Computed values

We ran ωB97X-D3(BJ) on the protolytic ligand substitution of HfF₄(g) with (CH₃)₂NNH₂(g) that produces Hf(CH₃N(CH₃)NH)F₃(g) and releases HF(g) and found that its Hf-N distance (new bond, first product) is 2.02 Å, its Mayer bond order between the newly bonded Hf and N atoms in the first product is 1.26, its q_Hf (Hirshfeld, product 1) is 0.87 e, its r(H–F) for the bond formed in the second product is 0.93 Å and its Mayer bond order between the newly bonded H and F atoms in the second product is 0.97.